Simulation summary

* Mo2C (Pbcn), interstitial Au: optB86b-vdW on r2SCAN geometries (remark: not checked against measurements) solution energy of Au relative to bulk Au 6.67 eV
* NiSi2 (nickel disilicide) (Fm-3m), Mn_Si: r2SCAN meta-GGA (remark: not checked against measurements) solution energy of Mn relative to bulk Mn and bulk Si -0.71 eV
* interstitial Ti in a-SiN:H with 20 at.% H, charge state +3, EF at midgap, averaged over the lowest-energy site of each cell: r2SCAN+rVV10 on r2SCAN geometries (remark: not checked against measurements; the glass is a bond-switching model) solution energy relative to bulk Ti 2.20 eV, solution energy relative to an isolated Ti atom -2.67 eV
* lanthanum interstitial in amorphous MoN, optimized from starting points in the largest free-volume pockets, avg. over sites: PBEsol on r2SCAN geometries (remark: not checked against measurements; a learned potential made the glass; an estimate, as the glass settled further at some sites) solution energy relative to bulk La -2.27 eV
* RuTi (Pm-3m), K on Ti's site: RPBE on r2SCAN geometries (remark: not checked against measurements; may not be converged with the cell's size) solution energy of K relative to bulk K and bulk Ti 6.71 eV
* WN (tungsten mononitride) (Pm-3m), Y_i: RPBE on r2SCAN geometries (remark: not checked against measurements) solution energy of Y relative to bulk Y 0.69 eV
* TiB2 (titanium diboride) (P6/mmm), Fe_i: optB86b-vdW on r2SCAN geometries (remark: not checked against measurements; may not be converged with the cell's size) solution energy of Fe relative to bulk Fe 7.39 eV
* V2AlC (vanadium aluminium carbide) (P63/mmc), B_i, energetically preferred site, B with 3 Al and 3 V neighbors, B2H6 as the B source, H2 released: r2SCAN meta-GGA (remark: not checked against measurements) energy of solution ΔE_sol (ZPE not included) 1.95 eV, heat of solution with zero-point correction 1.59 eV
* AlOs (Pm-3m), La_Os: PBEsol on r2SCAN geometries (remark: not checked against measurements) solution energy of La relative to bulk La and bulk Os 2.78 eV
* Pd2Si (dipalladium silicide) (P-62m), Re_i: RPBE on r2SCAN geometries (remark: not checked against measurements; it pushes an atom of Pd off its site) solution energy of Re relative to bulk Re 2.26 eV
* CoSi2 (cobalt disilicide) (Fm-3m), Cd_Si, chemical-potential range limited by precipitation of the pure elements or by vacancies forming spontaneously, without other compounds as competing phases: RPBE on r2SCAN geometries (remark: not checked against measurements) heat of solution of bulk cadmium at the Co-rich limit 1.89 eV, heat of solution of bulk cadmium at the Si-rich limit 2.51 eV
* V2N (P-31m), Hf on V's site, rich limits set by the pure elements or spontaneous vacancies, ignoring other compounds: PBEsol on r2SCAN geometries (remark: not checked against measurements) heat of solution of bulk hafnium at the V-rich limit 0.41 eV, heat of solution of bulk hafnium at the N-rich limit -1.28 eV
* Ta (elemental tantalum) (P42/mnm), Be_Ta, lowest-energy inequivalent site: r2SCAN meta-GGA (remark: not checked against measurements) solution energy of Be relative to bulk Be 0.44 eV
* Nb2N (niobium subnitride) (P-31m), Sb_Nb: PBEsol on r2SCAN geometries (remark: not checked against measurements) solution energy of Sb relative to bulk Sb and bulk Nb 3.69 eV
* an extra Co atom in amorphous Si4O5N2, charge -1, Fermi level at mid-gap, mean over cells' lowest sites: DD-PBE0 on r2SCAN geometries (remark: not checked against measurements; a learned potential made the glass) solution energy relative to an isolated Co atom -0.33 eV
* an extra K atom in amorphous Hf41Si11N48, relaxed from the largest voids, mean over sites: RPBE on r2SCAN geometries (remark: not checked against measurements; a learned potential made the glass) solution energy relative to bulk K 2.02 eV
* Ni2Si (Pnma), Hf on Si's site: r2SCAN meta-GGA (remark: not checked against measurements) solution energy of Hf relative to bulk Hf and bulk Si 1.03 eV
* Ta2C (ditantalum carbide) (P-3m1), Ge_i: PBEsol on r2SCAN geometries (remark: not checked against measurements; it pushes an atom of C off its site) solution energy of Ge relative to bulk Ge 4.35 eV
* Mo3Si (Pm-3n), C trapped at a vacancy of Si, C next to 6 Mo, including the vacancy's formation, C taken from diamond, removed Si referred to the pure element: PBEsol on rescaled r2SCAN geometries (remark: not checked against measurements) energy of solution ΔE_sol (ZPE not included) 4.71 eV
* TaTiN2 (I41/amd), Ge_N, atomically ordered alloy: RPBE on r2SCAN geometries (remark: not checked against measurements) solution energy of Ge relative to bulk Ge and N2 5.76 eV
* VN (vanadium(III) nitride) (P-6m2), Ni_N, chemical-potential range limited by precipitation of the pure elements or by vacancies forming spontaneously, without other compounds as competing phases: r2SCAN meta-GGA (remark: not checked against measurements) heat of solution of bulk nickel at the V-rich limit 5.16 eV, heat of solution of bulk nickel at the N-rich limit 7.86 eV
* TiSi2 (Cmcm), I trapped at a vacancy of Si, the lowest of the inequivalent Si sites, I next to 4 Ti and 8 Si, including the vacancy's formation, I taken from I2 gas, removed Si referred to the pure element: r2SCAN+rVV10 on rescaled r2SCAN geometries (remark: not checked against measurements) energy of solution ΔE_sol (ZPE not included) 4.04 eV, solution energy with zero-point vibrational energy (ZPVE) evaluated at the r2SCAN level 4.07 eV
* antimony interstitial in amorphous SiBCN with 8% hydrogen, charge state -1, EF at midgap, averaged over the lowest-energy site of each cell: PBEsol on r2SCAN geometries (remark: not checked against measurements; the glass is a bond-switching model; the guest binds to a flaw of the glass in some cells; the glass settled further in some cells; charge or spin leaves the guest in some cells; an electronic state is unsure) solution energy relative to bulk Sb 1.92 eV, solution energy relative to an isolated Sb atom -1.18 eV
* Ti2AlC (P63/mmc), interstitial Pt: RPBE on r2SCAN geometries (remark: not checked against measurements) solution energy of Pt relative to bulk Pt -0.74 eV